Computed values

| Compound | System | Method | Remark | Result |
|---|---|---|---|---|
| the gas-phase reaction CH2CHOH → C2H2 + H2O | - | PBE0-D3(BJ) | not checked against measurements | ΔH_rxn at 298 K 147.1 kJ/mol; ΔS_rxn (298 K, 1 bar) 133 J/(mol K) |
| bare anatase TiO2(101) | ordered monolayer of the phosphonic acid C11H25O4P (R-PO(OH)2 → RPO3H* + H*, R = 11-hydroxyundecyl, H* on a surface anion), 2.58 molecules per nm², 1 per cell | r2SCAN+rVV10 on rev-vdW-DF2 geometries | this kind of calculation missed its lab check; such changes were mostly too negative | Φ_coated − Φ_uncoated (step in E_vac at zero band bending) -0.76 eV |